Simulation summary

tetragonal Li$_{2}$ZrI$_{6}$ in P4$_{2}$/mnm, no. 136 by HSEsol => magnetization M 0.00 μ_B/atom
RuPt in P4/nmm, (102) surface by r2SCAN meta-GGA => γ$_{surf}$ 2.22 J m⁻²
RaTiO3 in Pm-3m, face: (0 0 1) by r2SCAN+rVV10 => E$_{surf}$ of the energetically most favourable (001) termination 0.59 J m⁻²
Mg2PN3 in Cc, (010) surface by r2SCAN meta-GGA => ΔE$_{ads}$ of undissociated H$_{2}$ at the r²SCAN level -0.17 eV
rhombohedral Ni$_{4}$In$_{2}$RhRuO$_{12}$ in R3, no. 146 by r2SCAN meta-GGA => magnetization M 0.15 μ_B/atom
monoclinic Cs$_{2}$K$_{2}$MgIn$_{2}$As$_{4}$ in C2/m, no. 12 by HSE06 hybrid DFT => calculated minimum direct band gap 1.82 eV
rhombohedral PbBi$_{8}$Sc$_{7}$Te$_{24}$ in R3m, no. 160 by r2SCAN+rVV10 => magnetization M 0.00 μ_B/atom
orthorhombic BeCN$_{2}$ in Pnma, no. 62 by r2SCAN meta-GGA => calculated bandgap energy 2.54 eV
monoclinic lead pyrotantalate in C2, no. 5 by r2SCAN+rVV10 => formation energy -2.52 eV atom⁻¹
AlGe2AsO8 in Cmmm by r2SCAN+rVV10 => V/N 9.1 Å^3/atom
Fe₂Si₂Sm in I4/mmm, #139, (105) face by r2SCAN meta-GGA => γ$_{surf}$ 1.75 J m⁻²
orthorhombic arsenic triselenide in Pna2$_{1}$, no. 33 by r2SCAN+D4 => energy per unit area required to peel a layer from the bulk 15.8 meV/Å², exfoliation energy per unit area without the van der Waals term 5.9 meV/Å²
monoclinic Ba$_{24}$Sb$_{7}$H(BO$_{3}$)$_{8}$ (201) in Cm, no. 8 by r2SCAN meta-GGA (remark: may be polar) => γ$_{surf}$ 0.61 J m⁻²
orthorhombic thallium nickelate (100) in Pnma, no. 62 by r2SCAN meta-GGA => γ$_{surf}$ 1.17 J m⁻²
Ba6PdGe14Si9O54 in P3 by r2SCAN meta-GGA => formation energy -2.41 eV atom⁻¹
trigonal KCa$_{4}$Hg$_{2}$TlC$_{16}$ in P3m1, no. 156 by r2SCAN+rVV10 => V/N 16.5 Å^3/atom
La2Pd3Ga7 in P-6m2 by r2SCAN meta-GGA => ρ 8.09 g/cm^3, energy relative to the most stable decomposition products 87 meV/atom, E$_{coh}$ per atom 4.04 eV atom⁻¹, DOS(E$_{F}$) 0.29 per eV per atom
CsHf4N5 in P63/mmc by r2SCAN+rVV10 => V/N 13.8 Å^3/atom
orthorhombic Rb$_{5}$Gd$_{2}$Sc$_{3}$O$_{10}$ in Cmcm, no. 63 by r2SCAN+U, at the ground state's structure => estimated E$_{C}$ − E_5d(Ce³⁺) 0.30 eV
tetragonal AgBS$_{2}$ in I-42d, no. 122 by HSE06 hybrid DFT => calculated minimum direct band gap 3.09 eV
GaAl3Te6 in P1 by r2SCAN+rVV10 => V/N 31.6 Å^3/atom
cubic V$_{2}$SiO$_{4}$ in Fd-3m, no. 227 by r2SCAN meta-GGA => V/N 9.9 Å^3/atom
cubic Zr$_{13}$Ta$_{3}$N$_{16}$ in Pm-3m, no. 221 by r2SCAN meta-GGA => shear modulus of elasticity 145 GPa, Young modulus 370 GPa
triclinic Cd$_{10}$P$_{2}$O$_{4}$S$_{9}$F$_{4}$ in P1, no. 1 by r2SCAN+rVV10 => bulk modulus K 52 GPa